According to HSE06 + Boltzmann transport with a constant relaxation time, orthorhombic NiZrSi (space group Pnma) (r2SCAN structure, axes b < a < c) (remark: the same calculation in r2SCAN missed its lab check on Hall coefficients for a constant mean free path) has a weak-field ordinary Hall coefficient at 295 K with the magnetic field along the a axis of -169 ×10⁻¹⁰ m³/C, a weak-field ordinary Hall coefficient at 295 K with the magnetic field along the b axis of 42.7 ×10⁻¹⁰ m³/C, a 295 K low-field ordinary Hall coefficient (B along c, electrons negative, holes positive) of 90.6 ×10⁻¹⁰ m³/C and an ordinary Hall effect (OHE) coefficient averaged over orientations at 295 K (weak field, negative for electrons) of -11.8 ×10⁻¹⁰ m³/C.

At the PBEsol + Boltzmann transport with electron-phonon scattering level, Heusler AlHfNi2 (space group Fm-3m) (remark: the same calculation in r2SCAN missed its lab check on Hall coefficients for a constant mean free path; may not be converged) shows a low-field ordinary Hall constant at 295 K (positive if hole-like) of -0.138 ×10⁻¹⁰ m³/C and a 295 K carrier Hall mobility (phonon scattering only) of 0.39 cm2/V·s.

At the r²SCAN + Boltzmann transport with a constant relaxation time level, hexagonal Ga2Ca (space group P6_3/mmc) (r2SCAN structure) (remark: this method missed its lab check on Hall coefficients for a constant mean free path; the mean Hall coefficient's sign depends on the scattering that is assumed) shows a weak-field ordinary Hall coefficient at 295 K with the magnetic field along the a axis of 56.2 ×10⁻¹⁰ m³/C, a 295 K low-field ordinary Hall coefficient (B along c, electrons negative, holes positive) of 27.1 ×10⁻¹⁰ m³/C and an ordinary Hall effect (OHE) coefficient averaged over orientations at 295 K (weak field, negative for electrons) of 46.5 ×10⁻¹⁰ m³/C.

At the LAK + Boltzmann transport with a constant relaxation time level, Pd5AgP (space group P4/mmm) (r2SCAN structure) (remark: the same calculation in r2SCAN missed its lab check on Hall coefficients for a constant mean free path) shows a weak-field ordinary Hall coefficient at 295 K with the magnetic field along the a axis of -2.03 ×10⁻¹⁰ m³/C, a 295 K low-field ordinary Hall coefficient (B along c, electrons negative, holes positive) of -1.33 ×10⁻¹⁰ m³/C and an ordinary Hall effect (OHE) coefficient averaged over orientations at 295 K (weak field, negative for electrons) of -1.79 ×10⁻¹⁰ m³/C.

At the r²SCAN + spin-orbit coupling + Boltzmann transport with a constant mean free path level, rhombohedral Pd2Ca3 (space group R-3) (r2SCAN structure) (remark: the same calculation in r2SCAN missed its lab check; a component's sign depends on the scattering that is assumed) shows a weak-field ordinary Hall coefficient at 295 K with the magnetic field along the a axis of 1.44 ×10⁻¹⁰ m³/C, a 295 K low-field ordinary Hall coefficient (B along c, electrons negative, holes positive) of -3.96 ×10⁻¹⁰ m³/C and an ordinary Hall effect (OHE) coefficient averaged over orientations at 295 K (weak field, negative for electrons) of -0.361 ×10⁻¹⁰ m³/C.

According to r²SCAN + Boltzmann transport with electron-phonon scattering, LaIn3 (space group Pm-3m) (remark: this method missed its lab check on Hall coefficients for a constant mean free path) has a low-field ordinary Hall constant at 295 K (positive if hole-like) of -2.92 ×10⁻¹⁰ m³/C and a 295 K carrier Hall mobility (phonon scattering only) of 16 cm2/V·s.

At the HSE06 + Boltzmann transport with a constant relaxation time level, tetragonal IrNb (space group P4/mmm) (r2SCAN structure) (remark: the same calculation in r2SCAN missed its lab check on Hall coefficients for a constant mean free path; the lattice has imaginary phonons at 295 K in one or more functionals) shows a weak-field ordinary Hall coefficient at 295 K with the magnetic field along the a axis of 1.44 ×10⁻¹⁰ m³/C, a 295 K low-field ordinary Hall coefficient (B along c, electrons negative, holes positive) of 0.937 ×10⁻¹⁰ m³/C and an ordinary Hall effect (OHE) coefficient averaged over orientations at 295 K (weak field, negative for electrons) of 1.27 ×10⁻¹⁰ m³/C.

According to PBEsol + Boltzmann transport with a constant relaxation time, cubic PtLi2Sb (space group F-43m) (r2SCAN structure) (remark: the same calculation in r2SCAN missed its lab check on Hall coefficients for a constant mean free path) has a low-field ordinary Hall constant at 295 K (positive if hole-like) of 2.18 ×10⁻¹⁰ m³/C.

At the r²SCAN + spin-orbit coupling + Boltzmann transport with a constant relaxation time level, orthorhombic Ag3Sb (space group Pmmn) (r2SCAN structure, axes a < c < b) (remark: the same calculation in r2SCAN missed its lab check on Hall coefficients for a constant mean free path; a component's sign depends on the scattering that is assumed) shows a weak-field ordinary Hall coefficient at 295 K with the magnetic field along the a axis of -26.9 ×10⁻¹⁰ m³/C, a weak-field ordinary Hall coefficient at 295 K with the magnetic field along the b axis of -2.08 ×10⁻¹⁰ m³/C, a 295 K low-field ordinary Hall coefficient (B along c, electrons negative, holes positive) of -9.15 ×10⁻¹⁰ m³/C and an ordinary Hall effect (OHE) coefficient averaged over orientations at 295 K (weak field, negative for electrons) of -12.7 ×10⁻¹⁰ m³/C.

According to r²SCAN + Boltzmann transport with a constant relaxation time, HfRe2 (space group P63/mmc) (r2SCAN structure) (remark: this method missed its lab check on Hall coefficients for a constant mean free path) has a weak-field ordinary Hall coefficient at 295 K with the magnetic field along the a axis of -1.36 ×10⁻¹⁰ m³/C, a 295 K low-field ordinary Hall coefficient (B along c, electrons negative, holes positive) of 4.83 ×10⁻¹⁰ m³/C and an ordinary Hall effect (OHE) coefficient averaged over orientations at 295 K (weak field, negative for electrons) of 0.706 ×10⁻¹⁰ m³/C.

According to HSE06 + Boltzmann transport with a constant mean free path, tetragonal Pd2LaGe2 (space group I4/mmm) (r2SCAN structure) (remark: the same calculation in r2SCAN missed its lab check) has a weak-field ordinary Hall coefficient at 295 K with the magnetic field along the a axis of 1.98 ×10⁻¹⁰ m³/C, a 295 K low-field ordinary Hall coefficient (B along c, electrons negative, holes positive) of -1.38 ×10⁻¹⁰ m³/C and an ordinary Hall effect (OHE) coefficient averaged over orientations at 295 K (weak field, negative for electrons) of 0.859 ×10⁻¹⁰ m³/C.

According to PBEsol + Boltzmann transport with a constant relaxation time, MgAg2In (space group Fm-3m) (r2SCAN structure) (remark: the same calculation in r2SCAN missed its lab check on Hall coefficients for a constant mean free path; the lattice has imaginary phonons at 295 K in one or more functionals) has a low-field ordinary Hall constant at 295 K (positive if hole-like) of 1.47 ×10⁻¹⁰ m³/C.

At the HSE06 + Boltzmann transport with a constant mean free path level, Lu3Ir3Ga8 (space group Immm) (r2SCAN structure, axes a < b < c) (remark: the same calculation in r2SCAN missed its lab check; the mean Hall coefficient's sign depends on the scattering that is assumed; so anisotropic that a polycrystal's value can lie far from the mean) shows a weak-field ordinary Hall coefficient at 295 K with the magnetic field along the a axis of -3.11 ×10⁻¹⁰ m³/C, a weak-field ordinary Hall coefficient at 295 K with the magnetic field along the b axis of 3.83 ×10⁻¹⁰ m³/C, a 295 K low-field ordinary Hall coefficient (B along c, electrons negative, holes positive) of 1.04 ×10⁻¹⁰ m³/C and an ordinary Hall effect (OHE) coefficient averaged over orientations at 295 K (weak field, negative for electrons) of 0.587 ×10⁻¹⁰ m³/C.

At the PBEsol + Boltzmann transport with a constant relaxation time level, YMg4Cu (space group Cmmm) (r2SCAN structure, axes c < a < b) (remark: the same calculation in r2SCAN missed its lab check on Hall coefficients for a constant mean free path; a component's sign depends on the scattering that is assumed; so anisotropic that a polycrystal's value can lie far from the mean) shows a weak-field ordinary Hall coefficient at 295 K with the magnetic field along the a axis of 0.176 ×10⁻¹⁰ m³/C, a weak-field ordinary Hall coefficient at 295 K with the magnetic field along the b axis of 0.404 ×10⁻¹⁰ m³/C, a 295 K low-field ordinary Hall coefficient (B along c, electrons negative, holes positive) of -1.67 ×10⁻¹⁰ m³/C and an ordinary Hall effect (OHE) coefficient averaged over orientations at 295 K (weak field, negative for electrons) of -0.363 ×10⁻¹⁰ m³/C.

At the HSE06 + Boltzmann transport with a constant mean free path level, ZrSn2 (space group Fddd) (r2SCAN structure, axes a < b < c) (remark: the same calculation in r2SCAN missed its lab check; the mean Hall coefficient's sign depends on the scattering that is assumed) shows a weak-field ordinary Hall coefficient at 295 K with the magnetic field along the a axis of 3.00 ×10⁻¹⁰ m³/C, a weak-field ordinary Hall coefficient at 295 K with the magnetic field along the b axis of 2.03 ×10⁻¹⁰ m³/C, a 295 K low-field ordinary Hall coefficient (B along c, electrons negative, holes positive) of 0.537 ×10⁻¹⁰ m³/C and an ordinary Hall effect (OHE) coefficient averaged over orientations at 295 K (weak field, negative for electrons) of 1.85 ×10⁻¹⁰ m³/C.

At the HSE06 + Boltzmann transport with a constant mean free path level, tetragonal Be2CaGe2 (space group P4/nmm) (r2SCAN structure) (remark: the same calculation in r2SCAN missed its lab check; so anisotropic that a polycrystal's value can lie far from the mean) shows a weak-field ordinary Hall coefficient at 295 K with the magnetic field along the a axis of 6.46 ×10⁻¹⁰ m³/C, a 295 K low-field ordinary Hall coefficient (B along c, electrons negative, holes positive) of 2.12 ×10⁻¹⁰ m³/C and an ordinary Hall effect (OHE) coefficient averaged over orientations at 295 K (weak field, negative for electrons) of 5.01 ×10⁻¹⁰ m³/C.

According to r²SCAN + Boltzmann transport with a constant mean free path, orthorhombic Ga2Mg5 (space group Ibam) (r2SCAN structure, axes c < a < b) (remark: this method missed its lab check; the mean Hall coefficient's sign depends on the scattering that is assumed; the bands' parts of the mean Hall coefficient nearly cancel, so unequal scattering could change even its sign) has a weak-field ordinary Hall coefficient at 295 K with the magnetic field along the a axis of -0.407 ×10⁻¹⁰ m³/C, a weak-field ordinary Hall coefficient at 295 K with the magnetic field along the b axis of -0.495 ×10⁻¹⁰ m³/C, a 295 K low-field ordinary Hall coefficient (B along c, electrons negative, holes positive) of 1.05 ×10⁻¹⁰ m³/C and an ordinary Hall effect (OHE) coefficient averaged over orientations at 295 K (weak field, negative for electrons) of 0.051 ×10⁻¹⁰ m³/C.

According to HSE06 + Boltzmann transport with a constant mean free path, Chevrel-phase Mo3Te4 (r2SCAN structure) (remark: the same calculation in r2SCAN missed its lab check; its Fermi surface is small, so slight doping could change this greatly; this method found a gap on its coarse mesh, which may be false; the mean Hall coefficient's sign depends on the scattering that is assumed) has a weak-field ordinary Hall coefficient at 295 K with the magnetic field along the a axis of -58.6 ×10⁻¹⁰ m³/C, a 295 K low-field ordinary Hall coefficient (B along c, electrons negative, holes positive) of 100 ×10⁻¹⁰ m³/C and an ordinary Hall effect (OHE) coefficient averaged over orientations at 295 K (weak field, negative for electrons) of -5.62 ×10⁻¹⁰ m³/C.

According to r²SCAN + spin-orbit coupling + Boltzmann transport with a constant mean free path, orthorhombic CoW2B2 (space group Immm) (r2SCAN structure, axes a < b < c) (remark: the same calculation in r2SCAN missed its lab check; the mean Hall coefficient's sign depends on the scattering that is assumed) has a weak-field ordinary Hall coefficient at 295 K with the magnetic field along the a axis of 1.16 ×10⁻¹⁰ m³/C, a weak-field ordinary Hall coefficient at 295 K with the magnetic field along the b axis of -0.623 ×10⁻¹⁰ m³/C, a 295 K low-field ordinary Hall coefficient (B along c, electrons negative, holes positive) of 1.55 ×10⁻¹⁰ m³/C and an ordinary Hall effect (OHE) coefficient averaged over orientations at 295 K (weak field, negative for electrons) of 0.699 ×10⁻¹⁰ m³/C.

According to r²SCAN + spin-orbit coupling + Boltzmann transport with a constant mean free path, orthorhombic CoReB (space group Pnma) (r2SCAN structure, axes b < a < c) (remark: the same calculation in r2SCAN missed its lab check; a component's sign depends on the scattering that is assumed; so anisotropic that a polycrystal's value can lie far from the mean) has a weak-field ordinary Hall coefficient at 295 K with the magnetic field along the a axis of -0.721 ×10⁻¹⁰ m³/C, a weak-field ordinary Hall coefficient at 295 K with the magnetic field along the b axis of -5.68 ×10⁻¹⁰ m³/C, a 295 K low-field ordinary Hall coefficient (B along c, electrons negative, holes positive) of 1.00 ×10⁻¹⁰ m³/C and an ordinary Hall effect (OHE) coefficient averaged over orientations at 295 K (weak field, negative for electrons) of -1.80 ×10⁻¹⁰ m³/C.

At the LAK + Boltzmann transport with a constant relaxation time level, orthorhombic SnPtSr (space group Pnma) (r2SCAN structure, axes b < a < c) (remark: the same calculation in r2SCAN missed its lab check on Hall coefficients for a constant mean free path; the mean Hall coefficient's sign depends on the scattering that is assumed) shows a weak-field ordinary Hall coefficient at 295 K with the magnetic field along the a axis of 6.02 ×10⁻¹⁰ m³/C, a weak-field ordinary Hall coefficient at 295 K with the magnetic field along the b axis of -1.89 ×10⁻¹⁰ m³/C, a 295 K low-field ordinary Hall coefficient (B along c, electrons negative, holes positive) of 3.71 ×10⁻¹⁰ m³/C and an ordinary Hall effect (OHE) coefficient averaged over orientations at 295 K (weak field, negative for electrons) of 2.62 ×10⁻¹⁰ m³/C.

At the r²SCAN + spin-orbit coupling + Boltzmann transport with a constant mean free path level, rhombohedral Be17Zr2 (space group R-3m) (r2SCAN structure) (remark: the same calculation in r2SCAN missed its lab check) shows a weak-field ordinary Hall coefficient at 295 K with the magnetic field along the a axis of 1.10 ×10⁻¹⁰ m³/C, a 295 K low-field ordinary Hall coefficient (B along c, electrons negative, holes positive) of 1.12 ×10⁻¹⁰ m³/C and an ordinary Hall effect (OHE) coefficient averaged over orientations at 295 K (weak field, negative for electrons) of 1.11 ×10⁻¹⁰ m³/C.

At the r²SCAN + spin-orbit coupling + Boltzmann transport with a constant relaxation time level, Ti2GeC MAX phase (space group P63/mmc) (r2SCAN structure) (remark: the same calculation in r2SCAN missed its lab check on Hall coefficients for a constant mean free path; a component's sign depends on the scattering that is assumed) shows a weak-field ordinary Hall coefficient at 295 K with the magnetic field along the a axis of -3.91 ×10⁻¹⁰ m³/C, a 295 K low-field ordinary Hall coefficient (B along c, electrons negative, holes positive) of -1.09 ×10⁻¹⁰ m³/C and an ordinary Hall effect (OHE) coefficient averaged over orientations at 295 K (weak field, negative for electrons) of -2.97 ×10⁻¹⁰ m³/C.

According to r²SCAN + spin-orbit coupling + Boltzmann transport with a constant relaxation time, SrAlGe (space group P-6m2) (r2SCAN structure) (remark: the same calculation in r2SCAN missed its lab check on Hall coefficients for a constant mean free path; the lattice has imaginary phonons at 295 K in one or more functionals; the mean Hall coefficient's sign depends on the scattering that is assumed) has a weak-field ordinary Hall coefficient at 295 K with the magnetic field along the a axis of 0.593 ×10⁻¹⁰ m³/C, a 295 K low-field ordinary Hall coefficient (B along c, electrons negative, holes positive) of -0.366 ×10⁻¹⁰ m³/C and an ordinary Hall effect (OHE) coefficient averaged over orientations at 295 K (weak field, negative for electrons) of 0.273 ×10⁻¹⁰ m³/C.

According to LAK + Boltzmann transport with a constant relaxation time, cubic AlTiAu2 (space group Fm-3m) (r2SCAN structure) (remark: the same calculation in r2SCAN missed its lab check on Hall coefficients for a constant mean free path; the lattice has imaginary phonons at 295 K in one or more functionals) has a low-field ordinary Hall constant at 295 K (positive if hole-like) of -3.94 ×10⁻¹⁰ m³/C.

According to LAK + Boltzmann transport with a constant relaxation time, tetragonal InNi2Sc2 (space group P4/mbm) (r2SCAN structure) (remark: the same calculation in r2SCAN missed its lab check on Hall coefficients for a constant mean free path; so anisotropic that a polycrystal's value can lie far from the mean) has a weak-field ordinary Hall coefficient at 295 K with the magnetic field along the a axis of -0.277 ×10⁻¹⁰ m³/C, a 295 K low-field ordinary Hall coefficient (B along c, electrons negative, holes positive) of -20.3 ×10⁻¹⁰ m³/C and an ordinary Hall effect (OHE) coefficient averaged over orientations at 295 K (weak field, negative for electrons) of -6.94 ×10⁻¹⁰ m³/C.

At the r²SCAN + Boltzmann transport with a constant relaxation time level, tetragonal SnNi2Zr2 (space group P4_2/mnm) (r2SCAN structure) (remark: this method missed its lab check on Hall coefficients for a constant mean free path; the mean Hall coefficient's sign depends on the scattering that is assumed) shows a weak-field ordinary Hall coefficient at 295 K with the magnetic field along the a axis of -0.016 ×10⁻¹⁰ m³/C, a 295 K low-field ordinary Hall coefficient (B along c, electrons negative, holes positive) of -0.979 ×10⁻¹⁰ m³/C and an ordinary Hall effect (OHE) coefficient averaged over orientations at 295 K (weak field, negative for electrons) of -0.337 ×10⁻¹⁰ m³/C.

According to RPBE + Boltzmann transport with electron-phonon scattering, NaCl-type BiLu (remark: the same calculation in r2SCAN missed its lab check on Hall coefficients for a constant mean free path; without dispersion, so weakly bound layers or chains may lie too far apart) has a low-field ordinary Hall constant at 295 K (positive if hole-like) of 20.7 ×10⁻¹⁰ m³/C and a 295 K carrier Hall mobility (phonon scattering only) of 74 cm2/V·s.

According to LAK + Boltzmann transport with a constant relaxation time, B1 LaSe (r2SCAN structure) (remark: the same calculation in r2SCAN missed its lab check on Hall coefficients for a constant mean free path; without dispersion, so weakly bound layers or chains may lie too far apart) has a low-field ordinary Hall constant at 295 K (positive if hole-like) of -3.14 ×10⁻¹⁰ m³/C.

At the HSE06 + Boltzmann transport with a constant relaxation time level, hexagonal LiB (space group P6_3/mmc) (r2SCAN structure) (remark: the same calculation in r2SCAN missed its lab check on Hall coefficients for a constant mean free path; the lattice has imaginary phonons at 295 K in one or more functionals; the mean Hall coefficient's sign depends on the scattering that is assumed; so anisotropic that a polycrystal's value can lie far from the mean) shows a weak-field ordinary Hall coefficient at 295 K with the magnetic field along the a axis of 0.932 ×10⁻¹⁰ m³/C, a 295 K low-field ordinary Hall coefficient (B along c, electrons negative, holes positive) of 7.55 ×10⁻¹⁰ m³/C and an ordinary Hall effect (OHE) coefficient averaged over orientations at 295 K (weak field, negative for electrons) of 3.14 ×10⁻¹⁰ m³/C.

According to r²SCAN + spin-orbit coupling + Boltzmann transport with a constant relaxation time, cubic Laves phase LaAl2 (r2SCAN structure) (remark: the same calculation in r2SCAN missed its lab check on Hall coefficients for a constant mean free path) has a low-field ordinary Hall constant at 295 K (positive if hole-like) of 2.80 ×10⁻¹⁰ m³/C.

According to HSE06 + Boltzmann transport with a constant mean free path, orthorhombic GaPdSc (space group Pnma) (r2SCAN structure, axes b < a < c) (remark: the same calculation in r2SCAN missed its lab check; a component's sign depends on the scattering that is assumed; so anisotropic that a polycrystal's value can lie far from the mean) has a weak-field ordinary Hall coefficient at 295 K with the magnetic field along the a axis of 3.88 ×10⁻¹⁰ m³/C, a weak-field ordinary Hall coefficient at 295 K with the magnetic field along the b axis of -0.588 ×10⁻¹⁰ m³/C, a 295 K low-field ordinary Hall coefficient (B along c, electrons negative, holes positive) of -0.617 ×10⁻¹⁰ m³/C and an ordinary Hall effect (OHE) coefficient averaged over orientations at 295 K (weak field, negative for electrons) of 0.892 ×10⁻¹⁰ m³/C.